{"compound": "amorphous Si3N4 film surface with NH2 and NH site densities of 4.3 and 4.3 nm⁻², respectively", "system": "(cyclopentadienyl)tris(dimethylamido)hafnium adsorbed on a full inhibitor layer of benzenethiol (bound by PhSH + NH2* → C6H5S* + NH3; 3.4 per nm²), 1.16 nm² surface unit cell", "method": "transition-state theory on optB88-vdW//r2SCAN+rVV10", "remark": "not checked against measurements; one patch of a glass that a learned potential made; the slab has a lower form; with estimated vibrations", "150 °C rate constant for desorption as the intact molecule, as log10(k/s⁻¹)": 8.6, "250 °C rate constant for desorption as the intact molecule, as log10(k/s⁻¹)": 10.6, "350 °C rate constant for desorption as the intact molecule, as log10(k/s⁻¹)": 12.0}
{"compound": "wurtzite AlN with Zn on 8.33% of the cation sites and Ge on 8.33% of the cation sites", "system": "stress-free, one quasi-random Al40Zn4Ge4N48 cell", "method": "r2SCAN+rVV10", "cell volume per cation [Å^3]": 21.09, "ratio of the c to the a lattice parameter": 1.609, "u_avg (wurtzite internal parameter)": 0.3806}
{"compound": "Si/Ti(0001) (single adatom)", "method": "transition-state theory on r2SCAN+rVV10 with PBEsol's prefactor", "remark": "this method missed its lab check on barriers; only a scale, as the barrier is under 3 kT", "single-path hopping rate in the most favourable direction at 25 °C [s⁻¹]": 1.3e+12, "single-path hopping rate in the most favourable direction at 100 °C [s⁻¹]": 1.8e+12, "single-path hopping rate in the most favourable direction at 250 °C [s⁻¹]": 2.6e+12, "single-path hopping rate in the most favourable direction at 400 °C [s⁻¹]": 3.1e+12}
{"compound": "alpha-quartz silica", "system": "V_O-V_Si associate, defect charge of -2", "method": "r2SCAN meta-GGA", "Bader effective charge of an individual O atom at a distance of 0.7 Å from the defect center [e]": -1.61, "Bader effective charge of an individual Si atom at a distance of 1.0 Å from the defect center [e]": 3.22, "Bader effective charge of an individual O atom at a distance of 2.1 Å from the defect center [e]": -1.62, "Bader effective charge of an individual Si atom at a distance of 2.3 Å from the defect center [e]": 3.23, "Bader effective charge of an individual O atom at a distance of 2.3 Å from the defect center [e]": -1.59, "Bader effective charge of an individual O atom at a distance of 3.1 Å from the defect center [e]": -1.62}
{"compound": "palladium silicide (Pd2Si)", "space_group": "P-62m", "system": "randomly distributed substitutional Pd on Si sites, c = 3.2/100 per lattice site, or 10% relative to Si sites only", "method": "GGA-PBEsol", "remark": "part may come from the host's own distortion; many defects may have changed form on relaxing", "rms displacement u_rms of atoms from their lattice sites [Å]": 0.28, "largest principal strain against the perfect crystal at equal volume (in any cell, uncertain by up to 2 points) [%]": 1.3}
{"compound": "clean W(110) surface", "system": "reaction HfCp(NMe2)3 → C11H22HfN3* + H* (by C-H scission; HfCp(NMe2)3 = (cyclopentadienyl)tris(dimethylamido)hafnium) at a full inhibitor layer of trichloro(propyl)silane (bound by Si(nPr)Cl3 → SiC3H7* + 3 Cl*; 1.3 per nm²), 10 Pa gas pressure, 1.48 nm² cell", "method": "transition-state theory on rev-vdW-DF2//r2SCAN+rVV10", "remark": "not checked against measurements; the inhibitors move aside, over an unknown barrier; with estimated vibrations", "kB T² d ln k/dT for the reaction from the adsorbed state at 250 °C [eV]": 0.57, "lg(k/s⁻¹) for the reaction starting from the adsorbed state, 250 °C": 7.6, "log10 of the back-reaction rate constant in s⁻¹ at 250 °C": 3.1, "log10 of the reactive uptake coefficient at 250 °C": -7.8}
{"compound": "clean (110) surface of RuAl", "system": "Cl atom (bonded to Al and 2 Ru of the surface) of reacted AlMeCl2 (split into CH3AlCl (on Ru) and Cl (on Al and Ru)), θ = 1.00 nm⁻²", "method": "r2SCAN ΔSCF on r2SCAN+rVV10 geometries", "remark": "not checked against measurements; other products may be lower", "core-level Cl 2p3/2 binding-energy shift (relative to Cl bonded to Al in gaseous AlMeCl2, after adding the adsorbate-free surface's work function) [eV]": -2.29, "initial-state part of the Cl 2p3/2 shift (relative to Cl bonded to Al in gaseous AlMeCl2, after adding the adsorbate-free surface's work function) [eV]": 1.10, "final-state (screening) part of the Cl 2p3/2 shift (relative to Cl bonded to Al in gaseous AlMeCl2, after adding the adsorbate-free surface's work function) [eV]": -3.39}
{"compound": "reaction Ru(CH3C(O)CC(CH3)O)* → Ru* + CH3C(O)CC(CH3)O* on Ru/Si-terminated CsCl-type RuSi(110)", "method": "rev-vdW-DF2", "remark": "the saddle has no imaginary mode on a rigid slab", "transition-state Ru–C bond length for the bond being broken [Å]": 2.74, "Q_ads^TS (Bader, net) [e]": -1.88, "ZPE difference between transition state and initial state [eV]": 0.01}
{"compound": "InAl7N8", "space_group": "Cm", "system": "Nb on In's site, an ordered alloy", "method": "r2SCAN meta-GGA", "Bader charge of the Nb atom in charge state +2 [e]": 2.41, "Bader charge of the Nb atom in charge state +1 [e]": 2.08, "Bader charge of the Nb atom in charge state 0 [e]": 1.72}
{"compound": "amorphous In-Ga-Zn-O (In:Ga:Zn = 1:1:2)", "system": "O atom (bonded to 2 Ga and 1 Zn; 3.74 Å from the defect) at interstitial H (charge -1; as H on metal; nearest metals Ga at 1.7 Å, In at 1.9 Å, Zn at 2.7 Å, In at 3.1 Å and Zn at 3.2 Å)", "method": "r2SCAN meta-GGA", "remark": "such values missed their lab check; a learned potential made the glass; usually not the lowest form at this charge", "¹⁷O quadrupole coupling constant (C_Q) [MHz]": -4.80, "η (EFG)": 0.42}
{"compound": "an extra La atom in amorphous Ru50Ta50", "system": "relaxed from the largest voids, mean over sites", "method": "r2SCAN meta-GGA", "remark": "a learned potential made the glass", "Bader charge of La at the transition state of the easiest hop [e]": 0.85, "QTAIM atomic volume of La at the saddle point of the hop with the smallest migration barrier [Å^3]": 18.6, "magnetic moment of La at the easiest hop's saddle [μB]": 0.0, "distance from La to its nearest atom at the easiest hop's saddle [Å]": 2.51}
{"compound": "gaseous diethyl ether (Et2O)", "system": "C atom (bonded to 3 H and C; one of 2 alike), gas phase, single molecule", "method": "HSE06 ΔSCF on r2SCAN+rVV10 geometries", "C 1s XPS binding energy on the vacuum scale with single-line experimental calibration [eV]": 290.63, "C 1s core-level shift with respect to C bound to 4 H atoms in gaseous CH4 [eV]": -0.21}